Al4Mg3N8Zn3 (C2); mBJ; mean electron effective mass 0.29 electron masses
Sn2GeSiO8 (P2/m), +2.25% biaxial strain in the (001) plane, other dimensions held; DFT-PBE; mean electron effective mass 0.18 electron masses
cubic O3SnSr (Pm-3m), under 5 GPa; DFT-r2SCAN; mean electron effective mass 0.24 electron masses
GaN3ScY (P3m1); DFT-PBEsol; mean electron effective mass 0.35 electron masses
O3Y2 (R-3c); RPBE; mean electron effective mass 0.52 electron masses
InLiO6P2 (C2); DFT (LDA); mean electron effective mass 0.68 electron masses
CaO6SrTi2 (Pmm2); PBE+U; mean electron effective mass 0.67 electron masses
CsNaBeF4 (P63); DFT-r2SCAN; mean electron effective mass 0.58 electron masses
BiBr9Cs3Sb (P3m1), +2.25% [11-20]/[1-100] shear strain; AM05; mean electron effective mass 0.37 electron masses
Br3RbSn (Pm-3m); PBE+D3(BJ)+SOC (remark: doubtful: the gap is so narrow that the bands may be inverted); mean electron effective mass 0.06 electron masses
Al2Ga6Se7Te (P3m1), under biaxial strain of -1% in the (10-10) plane; DFT (LDA) (remark: doubtful); mean electron effective mass 0.36 electron masses
O4SbSc (Cmmm); DFT (LDA); mean electron effective mass 0.32 electron masses
Al2As2In3P3 (Cm), under biaxial strain of +1.5% in the (001) plane; DFT-PBE; mean electron effective mass 0.08 electron masses
Be3Zn3S4Se2 (Cm), +1% uniaxial strain along [001], other dimensions held; DFT-PBEsol; mean electron effective mass 0.20 electron masses
BeCdMg2S4 (Cm); DFT-PBEsol; mean electron effective mass 0.24 electron masses
LiAu3O2 (R-3m); DFT (LDA); mean electron effective mass 0.57 electron masses
PtS5SeSn2 (P3m1), -0.5% strain applied along the [0001] axis; PBE+D3(BJ); mean electron effective mass 0.37 electron masses
Mg3P2 (P-3m1); mBJ; mean electron effective mass 0.37 electron masses
HfMgO3 (P4mm); PBEsol+U; mean electron effective mass 0.40 electron masses
AlCu4In3O8 (P2/m), +0.5% strain applied along the [001] axis; DFT-PBEsol; mean electron effective mass 0.50 electron masses
Ge3PbS2Se2 (Imm2); GLLB-SC; mean electron effective mass 0.34 electron masses
HfS4Sn, freestanding sheet, same cell size and shape as SnPtS4; optB88-vdW (remark: doubtful: the gap is so narrow that the bands may be inverted); mean electron effective mass 0.30 electron masses
Ga4SeS3 (P3m1), -1.6% biaxial strain in the (0001) plane; PBE+D3(BJ); mean electron effective mass 0.60 electron masses
O2PtZn (P4/nmm), under biaxial strain of -2.25% in the (001) plane; rev-vdW-DF2 (remark: doubtful); mean electron effective mass 0.22 electron masses